{"formula": "TaNb2VN4 (tantalum niobium vanadium nitride)", "sg": "#25", "xc": "DFT-PBEsol", "remark": "without LO-TO splitting", "top zone-centre optical mode [cm-1]": 660}
{"formula": "Cr3W3Ge2 (chromium tungsten germanide)", "sg": "#155", "xc": "DFT-HSE06", "remark": "without LO-TO splitting", "top zone-centre optical mode [cm-1]": 306}
{"formula": "intermetallic TaW7", "sg": "#65", "xc": "DFT-PBEsol", "remark": "without LO-TO splitting", "top zone-centre optical mode [cm-1]": 223}
{"formula": "Cu5PO4Te", "sg": "#129", "xc": "BEEF-vdW", "remark": "without LO-TO splitting", "top zone-centre optical mode [cm-1]": 955}
{"formula": "Cd4Sn3S2Te5", "sg": "#8", "xc": "MACE-MPA-0 (machine-learned potential)", "remark": "without LO-TO splitting", "top zone-centre optical mode [cm-1]": 251}
{"formula": "BaTaCoO6 (barium tantalum cobalt oxide)", "sg": "#149", "xc": "MACE-MPA-0 (machine-learned potential)", "remark": "without LO-TO splitting", "top zone-centre optical mode [cm-1]": 661}
{"formula": "intermetallic Mn5In2Al", "sg": "#139", "xc": "DFT-r2SCAN", "remark": "doubtful: it relaxed to a cell whose proportions differ from the given one's by over 8%; without LO-TO splitting", "top zone-centre optical mode [cm-1]": 258}
{"formula": "HfNi6Ge6 (hafnium nickel germanide)", "sg": "#191", "xc": "PET-OMat-S (machine-learned potential)", "remark": "without LO-TO splitting", "top zone-centre optical mode [cm-1]": 329}
{"formula": "MoFe2AuN (molybdenum iron gold nitride)", "sg": "#123", "xc": "PET-OMat-S (machine-learned potential)", "remark": "without LO-TO splitting", "top zone-centre optical mode [cm-1]": 545}
{"formula": "Ru6AlSi (ruthenium aluminum silicide)", "sg": "#123", "xc": "PET-OMat-S (machine-learned potential)", "remark": "without LO-TO splitting", "top zone-centre optical mode [cm-1]": 294}
{"formula": "NbSbO5", "sg": "#129", "xc": "PET-MAD-S 1.6 (machine-learned potential)", "remark": "without LO-TO splitting", "top zone-centre optical mode [cm-1]": 947}
{"formula": "WAg7", "sg": "I4/mmm", "xc": "PET-OMat-S (machine-learned potential)", "remark": "without LO-TO splitting", "top zone-centre optical mode [cm-1]": 170}